Calculated properties

ThZrTiO6 (Cm), +0.8% uniaxial strain along [100]
functional: r2SCAN
energy relative to the unstrained cell: 0.456 meV/atom
uniaxial stress, positive in tension: 1.293 GPa

Al₄Ga₄Te₃SeS₄ (P3m1, #156), -4.5% strain along the [112̄0] axis, no transverse cell relaxation
functional: SevenNet-0+D3(BJ) (machine-learned potential)
energy relative to the unstrained cell: 8.934 meV/atom
uniaxial stress, positive in tension: -2.610 GPa

Sn₃MgPbSe₂Te₃ (Amm2, #38), -0.5% isotropic strain within the (001) plane
functional: PET-OMat-S (machine-learned potential)
energy relative to the unstrained cell: 0.496 meV/atom
mean in-plane stress, positive in tension: -0.527 GPa

Bi₂MgO₆ (P4₂/mnm, #136), uniaxially strained by +3% along [110]
functional: LDA
energy relative to the unstrained cell: 8.301 meV/atom
uniaxial stress, positive in tension: 6.709 GPa

SbInO3 (Pnma), +1.2% shear strain between [010] and [001]
functional: r2SCAN
energy relative to the unstrained cell: 0.497 meV/atom
shear stress: 0.979 GPa

Bi₂TeI (R3̄m, #166), -1.6% isotropic strain within the (0001) plane
functional: r²SCAN+D3(BJ)
energy relative to the unstrained cell: 3.334 meV/atom
mean in-plane stress, positive in tension: -0.879 GPa

Co₂Ti₅ (C2/c, #15), uniaxially strained by +2% along [010]
functional: PBEsol
energy relative to the unstrained cell: 1.608 meV/atom
uniaxial stress, positive in tension: 1.324 GPa

platinum (R3̄m, #166), +2% isotropic strain within the (0001) plane
functional: PBEsol
remark: doubtful
energy relative to the unstrained cell: 12.80 meV/atom

orthorhombic nickel germanide, under +0.75% shear between [010] and [100]
functional: PET-OMAD-S (machine-learned potential)
energy relative to the unstrained cell: 0.244 meV/atom
shear stress: 0.811 GPa

Ba2Zn7Cd (P-4m2), -2% uniaxial strain along [110]
functional: SevenNet-0 (machine-learned potential)
energy relative to the unstrained cell: 0.501 meV/atom
uniaxial stress, positive in tension: -0.341 GPa

GaB₃N₂P₂, nanosheet, uniaxially strained in-plane by +2%, normal to a shortest lattice vector, remaining dimensions unchanged
functional: PBEsol
energy relative to the unstrained cell: 4.718 meV/atom
uniaxial stress, positive in tension: 3.785 N/m

molybdenum trioxide (Cmcm, #63), uniaxially strained by +0.5% along [010]
functional: rev-vdW-DF2
energy relative to the unstrained cell: -0.065 meV/atom
uniaxial stress, positive in tension: 0.129 GPa